Q: What does r²SCAN give for Ca2Pt4SnSb3 (P-4m2)?
A: The free-carrier plasma energy without interband screening is 4.70 eV, the lowest of the three principal unscreened plasma energies is 4.05 eV, the lowest plasmon frequency is 13.54 eV, the negative of the ratio of the real to the imaginary part of the permittivity at 633 nm is 0.33, the solar absorptance αs (opaque) is 42 % and the daylight transmission at 10 nm thickness is 40 %.

Task: estimate the r²SCAN result for Na3CrTi2S6 (C2/m).
Answer: chromium electric field gradient (Vzz) -1.07 ×10²¹ V/m², asymmetry parameter η of the Cr EFG tensor 0.88, Cr NQCC (absolute value) 3.87 MHz, highest nuclear quadrupole resonance frequency of chromium 2.17 MHz, titanium electric field gradient (Vzz) 1.07 ×10²¹ V/m² and asymmetry parameter η of the Ti EFG tensor 0.23

Q: What does r²SCAN give for cesium bromate (CsBrO3) (R3m)?
A: The mean atomic volume is 20.2 Å3/atom.

Q: What does r²SCAN give for K3EuSi2O7 (P6_3/mmc)?
A: The n(K 3p) per atom summed over filled states is 6.0, the barycentre of the filled part of the K 3p band referenced to the valence band edge Ev is -12.37 eV, the n(Eu 5d) per atom summed over filled states is 1.3, the barycentre of the filled part of the Eu 5d band referenced to the valence band edge Ev is -2.85 eV, the n(Eu 4f) per atom summed over filled states is 6.2 and the barycentre of the filled part of the Eu 4f band referenced to the valence band edge Ev is -0.79 eV.

Task: estimate the r²SCAN result for WMo3Fe8 (R3m).
Answer: minimum Fe–Fe interatomic distance 2.39 Å, minimum molybdenum–iron bond distance d_min 2.80 Å and minimum tungsten–iron bond distance d_min 2.80 Å

Task: estimate the r²SCAN result for La2MnIr3 (R-3m).
Answer: n(La 5d) per atom summed over filled states 2.4, centroid of the occupied La 5d PDOS (EF = 0) -2.95 eV, n(La 4f) per atom summed over filled states 0.3, centroid of the occupied La 4f PDOS (EF = 0) -2.13 eV, n(Mn 3d) per atom summed over filled states 5.5 and centroid of the occupied Mn 3d PDOS (EF = 0) -2.98 eV

Q: What does r²SCAN give for HfZrFeNi (F-43m)?
A: The Fermi-level density of states is 0.95 per eV per atom.

Q: What does r2SCAN shifted to the HSE06 gap give for CuVS3 (Pnma)?
A: The static refractive index n(0) is 4.21, the high-frequency dielectric constant ε∞ is 17.7, the refractive index at 589 nm is 3.67, the long-wavelength Δn is 1.233, the Δn at 589 nm is 1.115 and the E_onset (direct absorption, α = 1/μm) is 0.86 eV.

Q: What does r²SCAN give for AcAgF4 (P4/mmm)?
A: The ab-plane effective electron mass is 0.52 mₑ and the conduction-band effective mass along c is 0.54 mₑ.

Q: What does r²SCAN give for Ti3Mn2Au (P4/mmm)?
A: The heat of formation is -0.24 eV/atom.

Task: estimate the r²SCAN result for Ta3Nb4Zn (P4/mmm).
Answer: minimum niobium–zinc bond distance d_min 2.76 Å and minimum tantalum–niobium bond distance d_min 2.85 Å

Task: estimate the r²SCAN result for YCuS2 (P2/m).
Answer: bandgap pressure coefficient αP -35.9 meV/GPa, computed band gap volume deformation potential 2.50 eV, computed volume deformation potential of the minimum direct band gap 1.35 eV and incompressibility K 69.8 GPa

Q: What does r²SCAN give for Y5Fe (C2/m)?
A: The computed VBM–CBM gap is 0.00 eV.

Task: estimate the r²SCAN result for spinel cadmium indium sulfide.
Answer: average Bader volume per Cd atom 21.2 Å3, average Bader volume per In atom 15.1 Å3 and average Bader volume per S atom 27.8 Å3

Q: What does r²SCAN give for Sr3Mg7Zn4 (C2/m)?
A: The n(Zn 3d) per atom summed over filled states is 10 and the centroid of the occupied Zn 3d PDOS (EF = 0) is -7.28 eV.

Task: estimate the r2SCAN+rVV10 result for the 193Ir Mössbauer spectrum of Ni2IrTe6 (C2/m).
Answer: Ir isomer shift relative to Ir metal -0.51 mm/s